Computed values

Task: estimate the rev-vdW-DF2 result for an interstitial Cl atom in the subsurface layers of the Al/Ni-terminated NiAl(110) slab (energetically most favourable site 2.15–4.3 Å into the slab, at 1.4 Cl atoms per square nanometre) (remark: this method missed its lab check on pure metals).
Answer: absorption energy of chlorine with respect to gaseous HCl minus half a molecule of H$_2$ (negative values are exothermic) 5.49 eV and E − E(Cl on surface) 6.57 eV

Task: estimate the r2SCAN+rVV10 on rescaled rev-vdW-DF2 geometries result for subsurface Cl_i in Ir(111) (energetically most favourable site 2.15–4.3 Å into the slab, at 1.7 Cl atoms per square nanometre) (remark: the same calculation in rev-vdW-DF2 missed its lab check on pure metals; a whole plane shifted sideways, so it may depend on the slab's size; metastable, as a structure with a displaced host atom lies over 1 eV lower).
Answer: absorption energy of chlorine with respect to gaseous HCl minus half a molecule of H$_2$ (negative values are exothermic) 8.38 eV and E − E(Cl on surface) 9.37 eV

Task: estimate the r2SCAN+rVV10 on rescaled rev-vdW-DF2 geometries result for interstitial nitrogen just below the aluminum-terminated (001) surface of θ-phase CuAl$_2$ (energetically most favourable site 2.15–5 Å into the slab, at 1.4 N atoms per square nanometre) (remark: the same calculation in rev-vdW-DF2 missed its lab check on pure metals).
Answer: formation energy of absorbed N from gas-phase NH$_3$ with 3/2 H$_2$(g) as by-product (negative means exothermic) -0.11 eV and E − E(N on surface) 0.50 eV

Q: What does RPBE on rescaled rev-vdW-DF2 geometries give for subsurface interstitial Cl under the Si-terminated CoSi2(111) surface (2.0 Cl atoms/nm², most stable site 2.58 to 5.16 Å deep) (remark: the same calculation in rev-vdW-DF2 missed its lab check on pure metals; the thin clean slab is slightly more stable with its upper planes slid; a whole plane shifted sideways, so it may depend on the slab's size)?
A: The absorption energy of chlorine with respect to gaseous HCl minus half a molecule of H$_2$ (negative values are exothermic) is 5.37 eV and the E − E(Cl on surface) is 6.05 eV.